OH-covered SiO2 (101) surface (α-cristobalite model) with 4.9 (Si-O)3Si-OH groups per nm², etch step (*O)3SiH + H2O(g) → (*O)2SiH(OH) + *OH (H2O breaking the Si-O back bond), lateral cell area of 1.63 nm²
functional: transition-state theory on RPBE//r²SCAN+rVV10
remark: r2SCAN+rVV10 missed its lab check on barriers
log10 of the reaction rate per free site (s⁻¹) from the gas at 1 Torr and 25 °C: -23.6
log10 of the reaction rate per free site (s⁻¹) from the gas at 1 Torr and 250 °C: -12.6
log10 of the reaction rate per free site (s⁻¹) from the gas at 1 Torr and 600 °C: -6.6
log10(k/s⁻¹) from the adsorbed state at 25 °C: -18.4
log10(k/s⁻¹) from the adsorbed state at 250 °C: -5.3
log10(k/s⁻¹) from the adsorbed state at 600 °C: 1.6

indium gallium oxide (amorphous, 1 In per 5 Ga), Ga atom (bonded to 4 O; 3.93 Å from the defect) at an O vacancy (charge 0; the missing O was bonded to 1 In and 2 Ga; nearest metals In at 1.5 Å, Ga at 1.8 Å, Ga at 2.5 Å, Ga at 3.4 Å and Ga at 3.7 Å)
functional: HSE06 on r²SCAN geometries
remark: such values missed their lab check; a learned potential made the glass; the sign means little, as η is near 1
⁷¹Ga quadrupolar coupling constant C_Q: -27.6 MHz

amorphous indium gallium zinc oxide with an atomic ratio of In:Ga:Zn = 2:1:1, O atom (bonded to 1 In, 1 Ga and 1 Zn; 2.76 Å from the defect) at an O vacancy (charge 0; the missing O was bonded to 1 In and 2 Ga; nearest metals In at 1.5 Å, Ga at 1.7 Å, Ga at 2.8 Å, Zn at 3.2 Å and Zn at 3.3 Å)
functional: HSE06 on r²SCAN geometries
remark: such values missed their lab check; a learned potential made the glass
¹⁷O NMR quadrupolar coupling parameter C_Q: 5.59 MHz

pristine (-111) facet of m-HfO2, Si atom (in Cl4Si2; bonded to 2 Cl and Si, and to O of the surface; one of 2 alike) of reacted Si2Cl6 (split into Cl4Si2 (on Hf and O) and 2 × Cl (on Hf)), adsorbate coverage of 0.76 per nm²
functional: PBEsol ΔSCF on r²SCAN+rVV10 geometries
remark: not checked against measurements; other products may be lower
Si 2p3/2 binding energy shift relative to Si bonded to 3 Cl and Si in gas-phase Si2Cl6: -1.18 eV

tetragonal SrTiO3 in I4/mcm, vacancy of Sr, charge -1, spin 1/2, about C1 symmetry, nucleus: O with 2 Ti at 1.86 to 1.98 Å and 3 Sr at 2.68 to 2.83 Å, 2.79 Å from the atom with the most spin, mean of 2 alike
functional: r²SCAN on HSE06 geometries
remark: this charge is never the stable one; some of the distortion may be the host's own; in a test radical the isotropic part was over 25% off the all-electron value
isotropic part of the ¹⁷O hyperfine tensor: -4.87 MHz
oxygen-17 anisotropic hyperfine constant b, defined by A∥ = a + 2b: -5.51 MHz

[Ru(C2O4)(H2O)4]+ in water, octahedral, doublet, ligand bound by 2 carboxyl O; ligand, in any protonation state: oxalate
functional: ωB97M-V/SMD//B3LYP-D4 with no outer waters
E_HOMO: -9.705 eV
LUMO energy (may be a diffuse state): -1.227 eV
ΔG_solv (implicit solvent): -541.6 kJ mol⁻¹
dipole moment about the center of mass: 25.93 D

Ru(0001), with a quarter layer of O in hcp hollows (2×2), Cl atom (bonded to Al, and to Ru of the surface) of intact adsorbed AlCl3, coverage 0.99 per nm²
functional: r²SCAN ΔSCF on r²SCAN+rVV10 geometries
remark: its lab check passed, but had no case like this
Cl 2p3/2 binding energy (referenced to the Fermi level, calibrated to one measured line): 198.78 eV

bare Rh(111), Cl atom (bonded to 3 Rh of the surface) of reacted HCl (split into Cl (on Rh) and H (on Rh)), coverage 1.01 per nm²
functional: RPBE ΔSCF on r²SCAN+rVV10 geometries
remark: other products may be lower
Cl 2p3/2 binding energy (referenced to the Fermi level, calibrated to one measured line): 198.73 eV